Relaxed structures from a DFT study of these cases:
- the reaction Zr(acnac)2* + F* + Hacnac(g) → Zr(acnac)3* + HF(g) (acnac = 4-iminopent-2-en-2-olate) at the added Zr atom (originally bonded to 6 F) on β-ZrF4(100) with one added ZrF4 unit
- the reaction Zr(acnac)3* + F* → ZrF(acnac)3(g) (acnac = 4-iminopent-2-en-2-olate) at the added Zr atom (originally bonded to 6 F) on β-ZrF4(100) with one added ZrF4 unit
- the reaction Zr* + 4 F* → ZrF4(g) at the added Zr atom (originally bonded to 6 F) on β-ZrF4(100) with one added ZrF4 unit
- the reaction Zr* + 4 F* + 3 Hacnac(g) → ZrF(acnac)3(g) + 3 HF(g) (acnac = 4-iminopent-2-en-2-olate) at the added Zr atom (originally bonded to 6 F) on β-ZrF4(100) with one added ZrF4 unit
- the etch reaction ZrF4(s) + 3 Hacnac(g) → ZrF(acnac)3(g) + 3 HF(g) (acnac = 4-iminopent-2-en-2-olate) of bulk ZrF4 (C2/c)
- the added Zr atom (originally bonded to 6 F) carrying 2 acnac (the surface has 2 F fewer; acnac = 4-iminopent-2-en-2-olate) on β-ZrF4(100) with one added ZrF4 unit
- the added Zr atom (originally bonded to 6 F) carrying 3 acnac (the surface has 3 F fewer; acnac = 4-iminopent-2-en-2-olate) on β-ZrF4(100) with one added ZrF4 unit

They can include metastable forms and reference structures, such as a clean host or a free molecule. Learned potentials proposed many of the starting structures, and made any amorphous part.

A slab (C15F129H24N3O3Zr33), relaxed in r2SCAN+rVV10 with the first 54 atoms held:
207
Lattice="12.5928 0 0 3.1541 12.1914 0 0 0 35" pbc="T T F"
F 8.293 0.229 6.013
F 3.203 1.425 6
F 3.574 6.325 6.014
F 11.076 7.521 6
F 10.513 4.226 6.604
F 6.764 6.041 6.618
F 5.794 10.322 6.604
F 14.638 12.137 6.617
F 1.495 4.386 6.896
F 9.369 10.482 6.896
F 5.878 0.895 7.079
F 13.751 6.991 7.079
F 4.005 3.724 7.285
F 11.879 9.819 7.285
Zr 4.113 1.719 7.613
Zr 2.83 5.574 7.57
Zr 11.987 7.815 7.613
Zr 10.704 11.67 7.57
F 10.845 2.102 8.087
F 6.126 8.197 8.088
F 8.74 5.354 8.188
F 4.021 11.45 8.188
F 11.486 5.972 8.32
F 6.767 12.068 8.32
F 4.787 5.819 8.4
F 12.66 11.915 8.4
Zr 11.532 0.152 8.48
Zr 10.416 4.125 8.471
Zr 6.812 6.248 8.48
Zr 5.697 10.221 8.471
F 7.436 0.999 9.049
F 2.662 2.151 9
F 2.717 7.094 9.049
F 10.536 8.247 9.001
F 0.376 1.393 9.327
F 5.309 2.244 9.284
F 8.855 3.015 9.265
F 12.305 3.808 9.312
F 6.688 4.335 9.289
F 8.249 7.488 9.327
F 13.182 8.34 9.285
F 4.135 9.111 9.265
F 7.586 9.904 9.312
F 14.561 10.431 9.289
F 2.225 4.56 9.396
F 10.1 10.656 9.396
F 10.72 0.757 10.428
Zr 7.088 2.545 10.386
Zr 1.327 2.974 10.4
F 10.132 5.055 10.414
F 6.001 6.853 10.428
Zr 2.369 8.641 10.386
Zr 9.201 9.069 10.4
F 5.413 11.15 10.414
F 1.831 1.187 11.439
F 6.215 0.966 11.469
F 8.642 1.639 11.475
F 3.097 3.329 11.484
F 8.03 4.051 11.455
F 13.386 4.643 11.544
F 14.087 7.056 11.456
F 9.707 7.295 11.459
F 3.919 7.735 11.499
F 10.972 9.441 11.491
F 13.492 9.576 11.543
F 3.305 10.146 11.475
F 8.685 10.751 11.537
F 12.282 2.457 11.557
F 5.62 3.478 11.558
F 7.56 8.563 11.556
Zr 9.381 5.39 12.343
F 7.497 6.194 12.342
Zr 4.663 11.486 12.349
F 12.211 0.095 12.379
Zr 10.605 1.467 12.364
F 10.294 3.491 12.379
Zr 5.887 7.559 12.367
F 5.567 9.578 12.379
F 5.102 5.687 12.781
F 11.387 5.697 12.78
F 6.671 11.77 12.775
F 12.976 11.777 12.757
F 2.697 5.182 13.089
F 10.575 11.281 13.14
F 4.592 1.779 13.172
Zr 4.291 3.809 13.167
Zr 13.405 5.982 13.165
F 12.504 7.885 13.172
Zr 12.185 9.912 13.164
Zr 8.679 12.083 13.171
F 1.512 0.668 13.941
F 9.259 1.78 13.944
F 6.866 1.232 14.043
F 2.641 2.853 14.033
F 8.604 4.324 13.995
F 9.359 6.733 13.989
F 2.196 7.312 14.036
F 4.59 7.899 14.008
F 7.104 7.959 14.049
F 10.535 8.92 14.01
F 14.134 9.722 14.042
F 8.387 10.159 14.005
F 11.791 1.905 14.06
F 6.205 3.631 14.078
F 13.081 4.066 14.055
F 3.958 10.42 14.066
F 4.803 0.174 15.143
Zr 7.823 2.73 15.132
F 4.124 4.599 15.098
F 12.721 6.285 15.114
Zr 8.861 8.432 15.116
Zr 3.104 8.825 15.145
F 12.064 10.652 15.109
Zr 0.958 2.3 15.151
F 9.644 3.153 16.034
F 12.749 0.623 16.095
F 8.245 0.946 16.212
F 2.628 1.457 16.2
F 10.495 7.53 16.207
F 13.923 8.298 16.239
F 9.792 9.97 16.236
F 6.052 2.262 16.263
F 1.874 3.903 16.254
F 8.053 6.917 16.305
F 3.529 7.034 16.265
F 4.866 9.181 16.276
F 7.368 9.316 16.257
F 7.461 4.297 16.439
F 12.195 3.006 16.528
F 15.261 10.355 16.456
Zr 3.341 5.118 17.037
Zr 12.354 7.181 17.036
Zr 4.511 1.155 17.061
F 5.401 5.439 17.133
Zr 11.265 11.223 17.054
F 11.512 5.308 17.182
F 13.275 11.684 17.227
F 4.027 3.172 17.422
F 11.949 9.25 17.415
F 6.599 11.537 17.388
F 9.357 12.133 17.356
F 14.089 6.061 17.456
Zr 10.6 3.476 17.919
Zr 7.294 5.786 17.909
Zr 6.129 9.634 17.926
Zr 15.317 11.886 17.932
F 6.1 7.586 18.044
F 9.222 5.106 18.051
F 11.236 1.518 18.312
F 4.285 10.415 18.36
F 8.964 2.651 18.521
F 1.061 0.75 18.566
F 7.995 9.472 18.693
F 3.501 5.326 18.921
F 12.147 7.151 18.938
F 11.281 11.332 18.935
F 4.503 1.147 18.954
F 8.267 7.064 19.2
F 6.755 4.721 19.401
F 11.309 4.002 19.616
F 14.63 11.158 19.563
O 6.055 9.613 20.06
H 10.686 7.938 20.211
H 4.728 11.829 20.39
H 12.939 9.938 20.462
N 10.172 8.7 20.646
Zr 7.972 8.536 20.799
H 6.27 6.094 20.876
N 6.1 7.094 20.942
C 5.046 9.783 20.935
H 12.697 8.26 20.978
H 9.379 6.063 21.101
H 5.381 0.966 21.211
H 2.996 6.386 21.22
C 12.468 9.298 21.211
C 10.992 9.556 21.224
O 8.315 10.545 21.2
C 4.744 11.194 21.273
C 4.897 7.356 21.351
H 4.348 5.283 21.521
C 4.45 8.714 21.518
C 3.946 6.27 21.744
N 8.766 6.607 21.704
C 9.278 11.241 21.7
C 10.562 10.76 21.822
H 3.808 11.287 21.819
H 5.571 11.552 21.898
C 5.761 0.445 22.093
H 3.585 8.892 22.143
H 9.638 4.255 22.238
H 12.901 9.567 22.175
H 11.321 11.412 22.23
H 6.611 0.988 22.499
H 4.953 0.421 22.829
C 8.504 5.994 22.824
H 3.741 6.345 22.816
O 7.496 8.694 22.809
C 9.068 4.629 23.088
H 8.258 3.929 23.304
C 7.686 6.579 23.829
C 7.238 7.877 23.782
H 9.713 4.653 23.968
H 5.47 8.809 24.485
H 7.466 5.989 24.708
C 6.426 8.469 24.89
H 6.936 9.353 25.279
H 6.249 7.763 25.698

A slab (C15F129H24N3O3Zr33), relaxed in r2SCAN+rVV10 with the first 54 atoms held:
207
Lattice="12.5928 0 0 3.1541 12.1914 0 0 0 35" pbc="T T F"
F 8.293 0.229 6.013
F 3.203 1.425 6
F 3.574 6.325 6.014
F 11.076 7.521 6
F 10.513 4.226 6.604
F 6.764 6.041 6.618
F 5.794 10.322 6.604
F 14.638 12.137 6.617
F 1.495 4.386 6.896
F 9.369 10.482 6.896
F 5.878 0.895 7.079
F 13.751 6.991 7.079
F 4.005 3.724 7.285
F 11.879 9.819 7.285
Zr 4.113 1.719 7.613
Zr 2.83 5.574 7.57
Zr 11.987 7.815 7.613
Zr 10.704 11.67 7.57
F 10.845 2.102 8.087
F 6.126 8.197 8.088
F 8.74 5.354 8.188
F 4.021 11.45 8.188
F 11.486 5.972 8.32
F 6.767 12.068 8.32
F 4.787 5.819 8.4
F 12.66 11.915 8.4
Zr 11.532 0.152 8.48
Zr 10.416 4.125 8.471
Zr 6.812 6.248 8.48
Zr 5.697 10.221 8.471
F 7.436 0.999 9.049
F 2.662 2.151 9
F 2.717 7.094 9.049
F 10.536 8.247 9.001
F 0.376 1.393 9.327
F 5.309 2.244 9.284
F 8.855 3.015 9.265
F 12.305 3.808 9.312
F 6.688 4.335 9.289
F 8.249 7.488 9.327
F 13.182 8.34 9.285
F 4.135 9.111 9.265
F 7.586 9.904 9.312
F 14.561 10.431 9.289
F 2.225 4.56 9.396
F 10.1 10.656 9.396
F 10.72 0.757 10.428
Zr 7.088 2.545 10.386
Zr 1.327 2.974 10.4
F 10.132 5.055 10.414
F 6.001 6.853 10.428
Zr 2.369 8.641 10.386
Zr 9.201 9.069 10.4
F 5.413 11.15 10.414
F 6.22 0.951 11.443
F 1.829 1.189 11.45
F 9.702 7.289 11.436
F 8.643 1.642 11.488
F 3.092 3.328 11.492
F 8.026 4.057 11.465
F 13.384 4.647 11.534
F 14.093 7.056 11.464
F 3.921 7.744 11.49
F 7.553 8.562 11.548
F 10.965 9.436 11.506
F 3.304 10.156 11.457
F 12.281 2.461 11.563
F 5.625 3.478 11.552
F 13.49 9.573 11.554
F 8.685 10.738 11.551
Zr 9.379 5.394 12.344
Zr 4.663 11.486 12.346
F 12.215 0.103 12.373
Zr 10.604 1.468 12.372
F 10.29 3.49 12.382
F 7.489 6.198 12.374
Zr 5.887 7.563 12.363
F 5.56 9.584 12.389
F 5.088 5.688 12.74
F 11.389 5.681 12.76
F 6.674 11.776 12.778
F 12.978 11.777 12.774
F 4.611 1.786 13.137
F 2.685 5.16 13.1
F 10.58 11.282 13.147
Zr 4.306 3.816 13.168
Zr 13.394 5.972 13.162
F 12.492 7.878 13.168
Zr 12.175 9.906 13.177
Zr 8.693 12.09 13.162
F 9.39 6.779 13.934
F 1.511 0.651 13.97
F 6.894 1.265 14
F 9.291 1.803 13.976
F 13.104 4.038 14.039
F 8.637 4.345 14.034
F 2.182 7.283 14.045
F 4.561 7.875 13.98
F 7.079 8.019 14.045
F 3.883 10.422 14.022
F 11.81 1.883 14.079
F 2.688 2.823 14.069
F 6.218 3.654 14.081
F 10.55 8.947 14.067
F 14.113 9.71 14.055
F 8.379 10.17 14.057
F 4.838 0.214 15.106
Zr 0.983 2.304 15.145
F 4.155 4.647 15.081
F 12.659 6.255 15.094
Zr 8.836 8.405 15.149
Zr 3.09 8.799 15.119
F 12.08 10.694 15.131
Zr 7.832 2.755 15.157
F 4.939 9.341 16.047
F 9.624 3.12 16.148
F 7.995 6.737 16.071
F 0.168 0.649 16.187
F 8.231 0.919 16.196
F 6.072 2.209 16.241
F 1.921 3.865 16.248
F 10.453 7.559 16.234
F 13.884 8.307 16.189
F 9.77 10.027 16.243
F 2.586 1.409 16.256
F 3.572 7.11 16.29
F 12.191 3.055 16.497
F 7.439 4.247 16.52
F 7.477 9.136 16.506
F 2.706 10.287 16.539
Zr 4.5 1.117 17.022
Zr 3.396 5.13 17.043
Zr 12.343 7.178 17.033
Zr 11.231 11.228 17.042
F 11.38 5.358 17.245
F 5.403 5.52 17.238
F 6.784 11.418 17.153
F 13.304 11.769 17.226
F 4.088 3.151 17.338
F 14.102 6.043 17.307
F 11.944 9.284 17.405
F 9.371 12.163 17.458
Zr 5.894 9.643 17.86
Zr 15.227 11.821 17.915
Zr 10.731 3.413 17.995
Zr 7.44 5.873 17.953
F 6.271 7.656 18.147
F 4.599 11.441 18.243
F 9.125 4.673 18.352
F 11.926 1.535 18.494
F 4.196 9.035 18.545
F 9.452 2.109 18.603
F 8.705 7.176 18.584
F 4.272 1.087 18.915
F 3.346 5.123 18.928
F 12.395 7.179 18.913
F 11.342 11.382 18.934
F 7.131 9.952 19.41
F 11.569 3.96 19.604
F 6.734 5.246 19.615
F 14.674 11.074 19.561
H 12.499 9.631 20.128
H 3.021 7.508 20.375
H 10.299 10.212 20.364
H 8.149 12.153 20.399
H 6.015 1.889 20.722
N 9.927 9.337 20.715
H 7.677 1.293 20.755
H 4.221 6.343 20.951
C 12.316 9.05 21.031
H 13.045 8.246 21.098
C 10.907 8.536 21.08
N 8.558 11.601 21.148
H 6.185 7.204 21.172
C 3.713 7.276 21.188
H 8.557 4.846 21.337
N 5.968 8.187 21.313
C 6.766 1.414 21.352
C 4.674 8.409 21.371
H 1.556 0.661 21.47
Zr 7.816 9.469 21.497
H 3.06 9.81 21.548
C 10.689 7.229 21.564
C 4.133 9.692 21.605
H 11.544 6.579 21.684
O 8.361 7.443 21.737
C 6.31 0.061 21.818
C 9.431 6.719 21.785
H 12.457 9.725 21.882
C 4.908 10.786 21.923
O 6.191 10.739 22.039
H 10.146 4.717 22.125
C 9.213 5.274 22.1
H 3.114 7.142 22.092
H 3.206 12.106 22.067
H 7.003 2.069 22.189
C 4.289 12.127 22.172
C 10.08 11.718 22.993
H 8.693 5.178 23.056
H 1.401 0.282 23.173
O 8.634 9.876 23.311
H 7.731 0.1 23.431
C 9.634 10.622 23.69
H 10.654 9.19 24.875
C 10.26 10.204 24.981
H 11.061 10.874 25.286
H 9.496 10.168 25.761

A molecule (C15FH24N3O3Zr), relaxed in r2SCAN+rVV10:
47
C15FH24N3O3Zr
Zr 0.356 0.451 0.606
F 1.828 0.793 1.83
O -0.537 -0.411 -1.129
C -0.289 -1.349 -1.972
C -1.428 -1.704 -2.881
C 0.928 -1.994 -2.08
C 2.082 -1.657 -1.318
C 3.37 -2.331 -1.705
N 2.046 -0.801 -0.339
H -2.29 -2.001 -2.281
H -1.725 -0.817 -3.445
H -1.175 -2.505 -3.573
H 1.038 -2.748 -2.848
H 3.654 -2.041 -2.719
H 4.179 -2.068 -1.025
H 3.247 -3.416 -1.707
H 2.95 -0.635 0.091
O -0.91 0.635 2.33
C -1.146 -0.043 3.396
C -1.743 0.737 4.529
C -0.907 -1.397 3.517
C -0.413 -2.192 2.458
C -0.371 -3.678 2.68
N -0.013 -1.683 1.321
H -1.926 0.12 5.406
H -1.068 1.553 4.794
H -2.681 1.191 4.203
H -1.17 -1.889 4.443
H -1.372 -4.061 2.885
H 0.037 -4.202 1.816
H 0.245 -3.908 3.552
H 0.283 -2.399 0.665
O 1.347 1.839 -0.718
C 0.981 2.637 -1.647
C 2.059 3.045 -2.609
C -0.303 3.144 -1.769
C -1.307 2.919 -0.806
C -2.576 3.716 -0.934
N -1.163 2.071 0.184
H 1.702 3.74 -3.366
H 2.461 2.153 -3.094
H 2.88 3.502 -2.054
H -0.513 3.84 -2.57
H -3.085 3.45 -1.864
H -3.255 3.527 -0.103
H -2.359 4.784 -0.981
H -1.944 2.082 0.831

A molecule (C15FH24N3O3Zr), relaxed in r2SCAN+rVV10:
47
C15FH24N3O3Zr
Zr -1.054 0.243 0.601
F -2.71 0.373 1.633
O -1.962 1.695 -0.614
C -1.592 2.483 -1.562
C -2.697 2.967 -2.45
C -0.29 2.895 -1.758
C 0.786 2.536 -0.91
C 2.107 3.209 -1.167
N 0.662 1.675 0.065
H -3.176 2.107 -2.923
H -3.459 3.459 -1.842
H -2.343 3.652 -3.217
H -0.088 3.589 -2.562
H 2.007 4.292 -1.071
H 2.875 2.863 -0.476
H 2.436 3.008 -2.188
H 1.523 1.565 0.592
O -0.289 0.852 2.499
C 0.834 0.825 3.111
C 0.966 1.788 4.253
C 1.87 -0.036 2.787
C 1.757 -1.046 1.801
C 2.869 -2.055 1.723
N 0.728 -1.136 0.999
H 1.931 1.717 4.75
H 0.819 2.806 3.884
H 0.169 1.598 4.975
H 2.769 -0.012 3.388
H 3.837 -1.554 1.67
H 2.878 -2.673 2.623
H 2.761 -2.705 0.855
H 0.792 -1.939 0.379
O -0.542 -0.474 -1.393
C -0.387 -1.612 -1.948
C 0.391 -1.604 -3.234
C -0.907 -2.8 -1.449
C -1.795 -2.845 -0.348
C -2.546 -4.127 -0.119
N -2.003 -1.811 0.425
H 0.481 -2.594 -3.676
H -0.1 -0.932 -3.941
H 1.386 -1.194 -3.048
H -0.757 -3.708 -2.018
H -1.871 -4.982 -0.172
H -3.047 -4.13 0.849
H -3.297 -4.262 -0.9
H -2.721 -1.967 1.125
